1. K3TlNp2Te6 (C2/m, monoclinic): r2SCAN+rVV10 computed energy gap including spin-orbit interaction 0.21 eV
2. Ca6Au2N3Cl (P-3m1, trigonal): r2SCAN CBM effective mass 0.24 m0
3. Ru2MoAl (P4/mmm, tetragonal): r2SCAN wavelength at the reflectance minimum 440 nm, reflectance R(λ_dip) 55 %
4. Li3CaVN3 (R-3, rhombohedral): HSE06 computed minimum direct band gap 3.66 eV, computed energy gap including spin-orbit interaction 3.64 eV
5. Ni8SiP2 (Immm, orthorhombic): r2SCAN shear modulus G 77.9 GPa, elastic modulus 208 GPa, Poisson's ratio 0.34, ρ 7.90 g/cc, bulk modulus −V(∂P/∂V) 214 GPa, universal elastic anisotropy (A_U) 0.36
6. ScZrCu6 (Pmm2, orthorhombic): r2SCAN optical reflectivity R at 450 nm 49 %, optical reflectivity R at 550 nm 49 %, optical reflectivity R at 633 nm 53 %, optical reflectivity R at 650 nm 54 %
7. CsFe(SO4)2 (P-3m1, trigonal): r2SCAN+U net magnetic moment μ 0.00 μB per atom
8. Sr2SnGeTe4 (P2/m): r2SCAN+rVV10 shifted to the HSE06 gap computed optical absorption onset relative to E_g 0.26 eV, energy at which direct absorption first reaches 10 per micrometre 2.19 eV, α_direct at λ = 589 nm 6.1 per μm, ideal PCE at 0.5 μm absorber thickness (direct transitions only) 21.6 %
9. Y2MgRh2 (Immm, orthorhombic): r2SCAN 4d orbital population per Y atom (occupied states) 2.0, occupied Y 4d band center relative to the Fermi level -2.23 eV, 4d orbital population per Rh atom (occupied states) 8.6, occupied Rh 4d band center relative to the Fermi level -2.32 eV
10. La2GaP (Cmcm, orthorhombic): r2SCAN+rVV10 PDOS(E_F) of lanthanum 5d orbitals per eV per atom of La 0.77, PDOS(E_F) of lanthanum 4f orbitals per eV per atom of La 0.050, PDOS(E_F) of gallium 4s orbitals per eV per atom of Ga 0.008, PDOS(E_F) of gallium 4p orbitals per eV per atom of Ga 0.45, PDOS(E_F) of phosphorus 3p orbitals per eV per atom of P 0.081
11. Al(SO4)F (C2/c): r2SCAN V_zz at the Al nucleus 0.73 ×10²¹ V/m², Al-site field-gradient asymmetry parameter 0.92, absolute value of the nuclear quadrupole coupling constant of aluminum 2.58 MHz, Al NQR frequency ν_NQR (highest line) 0.691 MHz, V_zz at the S nucleus 0.99 ×10²¹ V/m², S-site field-gradient asymmetry parameter 0.16
12. CeSc3S6 (P2_1/m, monoclinic): r2SCAN magnetization 0.056 T